DFT results

Ta$_5$W (Cmmm), (010) facet, 20.8-Å-thick slab | EAM (force field) | specific surface energy: 2.0 J m⁻²
BaPdIn (P2$_1$3), (001) facet, 10.7-Å-thick slab | r2SCAN+SOC | specific surface energy: 0.7 J m⁻²
NaBGeO4 (I-4), (100) surface, 12.1 Å film | LAK (remark: doubtful: it includes the strain energy of another functional's geometry) | specific surface energy: 1.5 J m⁻²
ScZrIrAg (F-43m), (110) facet, 9.3-Å-thick slab | DFT-HSE06 (remark: doubtful: it includes the strain energy of another functional's geometry) | specific surface energy: 1.4 J m⁻²
RbKBrI (P4/mmm), (110) facet, 13.8-Å-thick slab | DFT-r2SCAN | specific surface energy: 0.1 J m⁻²
SrCa$_8$Bi$_6$ (R-3), (0001) facet, 14.5-Å-thick slab | PET-OMAD-S (machine-learned potential) | specific surface energy: 0.4 J m⁻²
YAu2Ga2 (P4/nmm), (100) surface, 10.6 Å film | r2SCAN+SOC (remark: doubtful: it includes the strain energy of another functional's geometry) | specific surface energy: 1.2 J m⁻²
K4AgCl5 (I4), (110) surface, 13.5 Å film | DFT-PBEsol | specific surface energy: 0.2 J m⁻²
Sc2Hf3N4 (P-3m1), (10-11) surface, 10.8 Å film | DFT-HSE06 (remark: doubtful: it includes the strain energy of another functional's geometry) | specific surface energy: 2.3 J m⁻²
Ni$_5$Zn$_2$As (I4/mmm), (100) facet, 9.0-Å-thick slab | DFT-PBEsol | specific surface energy: 1.9 J m⁻²
LaCu$_2$GaGe (P4/nmm), (100) facet, 4.2-Å-thick slab | DFT (LDA) (remark: doubtful: it includes the strain energy of another functional's geometry) | specific surface energy: 1.5 J m⁻²
Pt4Pd3Sb (I4/mmm), (100) surface, 7.9 Å film | PET-OMat-S (machine-learned potential) | specific surface energy: 1.4 J m⁻²
TaNbW$_2$ (Fm-3m), (110) facet, 11.3-Å-thick slab | PET-OMAD-S (machine-learned potential) | specific surface energy: 3.0 J m⁻²
TaMoSi (Ima2), (010) facet, 6.0-Å-thick slab | r2SCAN+SOC (remark: doubtful: it includes the strain energy of another functional's geometry) | specific surface energy: 3.1 J m⁻²
AcCN$_2$F (P2$_1$/m), (010) facet, 12.3-Å-thick slab | HISS (remark: doubtful: it includes the strain energy of another functional's geometry) | specific surface energy: 0.7 J m⁻²
CsCl-type uranium monoantimonide, (110) facet, 15.6-Å-thick slab | DFT (LDA) (remark: doubtful: it includes the strain energy of another functional's geometry) | specific surface energy: 1.0 J m⁻²